At the r2SCAN+SOC level, rhombohedral AuInO2 (space group R-3m) (remark: The undoped crystal's own electrons and holes change the coefficient by 10 μV/K or more up to 10¹⁸ per cm³ at 300 K, up to 10²⁰ at 600 K and up to 10²⁰ at 900 K, and the second set's often at heavier doping and lower temperature too. Those values hang on the gap, and on giving electrons and holes the same relaxation time. r2SCAN usually makes a gap too narrow. HSE06 gives these bands a gap of 0.95 eV) shows an undoped Seebeck coefficient at room temperature of 36 μV/K, an undoped Seebeck coefficient at 600 K of 22 μV/K and an undoped Seebeck coefficient at 900 K of 12 μV/K.

According to HSE06+SOC, wurtzite AlSb (space group P63mc) has an undoped Seebeck coefficient at 900 K of -310 μV/K.

At the r2SCAN+SOC level, orthorhombic Cd2GeP4 (space group Pnma) (remark: The undoped crystal's own electrons and holes change the coefficient by 10 μV/K or more up to 10¹⁸ per cm³ at 900 K, and the second set's often at heavier doping and lower temperature too. Those values hang on the gap, and on giving electrons and holes the same relaxation time. r2SCAN usually makes a gap too narrow. HSE06 gives these bands a gap of 1.26 eV) shows an undoped Seebeck coefficient at 600 K of -168 μV/K and an undoped Seebeck coefficient at 900 K of -87 μV/K.

According to HSE, monoclinic PrP5 (space group P21/m) has an undoped Seebeck coefficient at room temperature of -176 μV/K, an undoped Seebeck coefficient at 600 K of -131 μV/K and an undoped Seebeck coefficient at 900 K of -114 μV/K.

At the r2SCAN+SOC level, monoclinic LaBi5O9 (space group Cm) (remark: The undoped crystal's own electrons and holes change the coefficient by 10 μV/K or more up to 10¹⁸ per cm³ at 900 K, and the second set's often at heavier doping and lower temperature too. Those values hang on the gap, and on giving electrons and holes the same relaxation time. r2SCAN usually makes a gap too narrow. HSE06 gives these bands a gap of 2.06 eV) shows an undoped Seebeck coefficient at 900 K of -503 μV/K.

According to r2SCAN+SOC, CuPt-ordered In0.5Ga0.5As (remark: The undoped crystal's own electrons and holes change the coefficient by 10 μV/K or more up to 10¹⁸ per cm³ at 300 K, up to 10¹⁹ at 600 K and up to 10¹⁹ at 900 K, and the second set's often at heavier doping and lower temperature too. Those values, of which some even have their sign reversed, hang on the gap, and on giving electrons and holes the same relaxation time. r2SCAN usually makes a gap too narrow. HSE06 gives these bands a gap of 0.38 eV) has an undoped Seebeck coefficient at room temperature of -136 μV/K, an undoped Seebeck coefficient at 600 K of -94 μV/K and an undoped Seebeck coefficient at 900 K of -76 μV/K.

At the HSE06+SOC level, orthorhombic CdSnAsP (space group I212121) shows an undoped Seebeck coefficient at 600 K of -464 μV/K and an undoped Seebeck coefficient at 900 K of -293 μV/K.

At the HSE06+SOC level, Cu2ZnSnS4 (space group I-42m) shows a Seebeck coefficient along a at zero doping and T = 600 K of -556 μV/K, a Seebeck coefficient along a at zero doping and T = 900 K of -338 μV/K, a Sc (undoped, 600 K) of -565 μV/K and a Sc (undoped, 900 K) of -328 μV/K.

According to r2SCAN+SOC, monoclinic InSiS3 (space group C2/m) has an undoped Seebeck coefficient at 900 K of -658 μV/K.

According to r2SCAN+SOC, NaCl-type ScSb (remark: The undoped crystal's own electrons and holes change the coefficient by 10 μV/K or more up to 10²¹ per cm³ at 300 K, up to 10²¹ at 600 K and up to 10²¹ at 900 K, and the second set's often at heavier doping and lower temperature too. Those values, of which some even have their sign reversed, hang on the overlap, and on giving electrons and holes the same relaxation time. r2SCAN can close a real gap. HSE06 gives these bands no gap) has an undoped Seebeck coefficient at room temperature of -5 μV/K, an undoped Seebeck coefficient at 600 K of -10 μV/K and an undoped Seebeck coefficient at 900 K of -14 μV/K.

At the HSE06+SOC level, monoclinic AgSnAsTe3 (space group P21/m) shows an intrinsic S(300 K) along the σ_max axis of 404 μV/K, an intrinsic S(600 K) along the σ_max axis of 158 μV/K, an intrinsic S(900 K) along the σ_max axis of 58 μV/K, a thermopower S at room temperature (undoped, direction of second-highest electrical conductivity) of -570 μV/K, a thermopower S at 600 K (undoped, direction of second-highest electrical conductivity) of -359 μV/K and a thermopower S at 900 K (undoped, direction of second-highest electrical conductivity) of -273 μV/K.

At the HSE06+SOC level, monoclinic BiRuSe (space group P21/c) shows an intrinsic S(600 K) along the σ_max axis of 1 μV/K, an intrinsic S(900 K) along the σ_max axis of -213 μV/K, a thermopower S at 600 K (undoped, direction of second-highest electrical conductivity) of -222 μV/K, a thermopower S at 900 K (undoped, direction of second-highest electrical conductivity) of -40 μV/K, an intrinsic Seebeck coefficient along the least conductive principal axis at 600 K of 372 μV/K and an intrinsic Seebeck coefficient along the least conductive principal axis at 900 K of 190 μV/K.